When C on O's site next to Ga on Al's site in α-Al2O3 (space group R-3c) (charge 0, spin 1, about C1 symmetry, nucleus: O with 4 Al at 1.86 to 2.06 Å, 2.6 Å from the atom with the most spin) is calculated with DD-PBE0 on HSE06 geometries, the ¹⁷O isotropic hyperfine coupling constant is -16.6 MHz, the A_dip(¹⁷O) (A∥ = A_iso + 2A_dip) is -5.17 MHz, the nuclear quadrupole coupling constant of ¹⁷O is 2.51 MHz and the site spin magnetisation (Voronoi-cell integration) is 0.060 electrons.
When a hydrogen–scandium defect pair (Hᵢ–Sc_{Hf}) in monoclinic HfO₂ (charge +1, spin 1/2, about C1 symmetry, nucleus: O with 1 H at 1.84 Å, 2 Hf at 2.05 to 2.18 Å and 1 Sc at 2.11 Å, 2.69 Å from the atom with the most spin) is calculated with PBEsol on HSE06 geometries, the ¹⁷O isotropic hyperfine coupling constant is -10.0 MHz, the A_dip(¹⁷O) (A∥ = A_iso + 2A_dip) is -15.8 MHz, the nuclear quadrupole coupling constant of ¹⁷O is -1.31 MHz and the site spin magnetisation (Voronoi-cell integration) is 0.103 electrons.
We ran r2SCAN on HSE06 geometries on a gallium–arsenic defect pair (Ga_{Si}–As_{Si}) in α-quartz SiO₂ (charge +1, spin 1/2, about C1 symmetry, nucleus: O with 2 Si at 1.59 to 1.64 Å, 2.54 Å from the atom with the most spin) (remark: HSE06, which gave the structure, may spread the hole too far; in a test radical the isotropic part was over 25% off the all-electron value) and found that its ¹⁷O isotropic hyperfine coupling constant is -6.24 MHz and its A_dip(¹⁷O) (A∥ = A_iso + 2A_dip) is -12.9 MHz.
We ran DD-PBE0 on HSE06 geometries on tungsten substituting for zirconium (W_{Zr}) in monoclinic ZrO₂ (charge -1, spin 3/2, about C1 symmetry, nucleus: O with 3 Zr at 2.14 to 2.25 Å and 1 W at 2.15 Å, 2.15 Å from the atom with the most spin) and found that its ¹⁷O isotropic hyperfine coupling constant is 1.26 MHz, its A_dip(¹⁷O) (A∥ = A_iso + 2A_dip) is 1.24 MHz, its nuclear quadrupole coupling constant of ¹⁷O is -1.72 MHz and its site spin magnetisation (Voronoi-cell integration) is 0.078 electrons.
When a tantalum–strontium defect pair (Ta_{Hf}–Sr_{Hf}) in hafnium zirconium oxide HfZrO₄ (space group Pc, No. 7) (polar orthorhombic phase, Hf and Zr in alternate (001) planes, charge -2, spin 1/2, about C1 symmetry, nucleus: O with 2 Zr at 2.09 to 2.12 Å, 1 Ta at 2.14 Å and 1 Sr at 2.33 Å, 2.14 Å from the atom with the most spin) is calculated with DD-PBE0 on HSE06 geometries, the ¹⁷O isotropic hyperfine coupling constant is 1.58 MHz, the A_dip(¹⁷O) (A∥ = A_iso + 2A_dip) is -3.60 MHz, the nuclear quadrupole coupling constant of ¹⁷O is 2.27 MHz and the site spin magnetisation (Voronoi-cell integration) is 0.038 electrons.
When copper substituting for hafnium (Cu_{Hf}) in tetragonal HfSiO₄ (space group I4₁/amd, No. 141) (charge +1, spin 2, about C1 symmetry, nucleus: O with 1 Si at 1.64 Å, 1 Cu at 1.93 Å and 1 Hf at 2.16 Å, 1.93 Å from the atom with the most spin) is calculated with HSE06 (remark: a lower, rearranged state exists), the ¹⁷O isotropic hyperfine coupling constant is -14.1 MHz, the A_dip(¹⁷O) (A∥ = A_iso + 2A_dip) is -13.9 MHz, the nuclear quadrupole coupling constant of ¹⁷O is 6.69 MHz, the η is 0.82, the site spin magnetisation (Voronoi-cell integration) is 0.315 electrons and the N_s↑ − N_s↓ in the atom's PAW sphere is 0.009 electrons.